| crystal | space group | system | method | remark | result |
|---|---|---|---|---|---|
| MoPdVW | I4mm, #107 | - | PBEsol | doubtful: the average over energy may be far from the value at the Fermi level itself, and can even change the other way | density of states within about 0.4 eV of the Fermi level 0.704 states/eV per atom |
| W2RuNi | I4/mmm | (100) surface, 5.7 Å film | r2SCAN+rVV10 | - | work function 4.56 eV |
| BaAuAl6 | P4/mmm | neutral Al vacancy (5-fold site), 32-atom cell, from the pure elements | HSE06 | doubtful: it includes the strain energy of another functional's geometry | defect formation energy 1.55 eV |
| Mo7N8Ta | Cm, #8 | - | r2SCAN | - | density of states within about 0.4 eV of the Fermi level 0.379 states/eV per atom |
| B4Mo2Zr | C2/m, #12 | substitutional W impurity at the Mo site (W_{Mo}), 1 out of 10 | PBEsol | - | density of states within about 0.4 eV of the Fermi level 0.356 states/eV per atom |
| Cu2LuSi2 | I4/mmm, #139 | (100) surface plane, d_slab = 3.9 Å | HSE06 | doubtful: it includes the strain energy of another functional's geometry | surface energy 1.66 J/m² |
| GaPt5Zn4 | P4/mmm, #123 | - | PBEsol | - | volume 14.1 Å³ per atom |
| Sc2RuAl3 | P63/mmc | (10-10) surface, 4.6 Å film | HSE06 | - | density of states within about 0.2 eV of the Fermi level 0.571 states/eV per atom |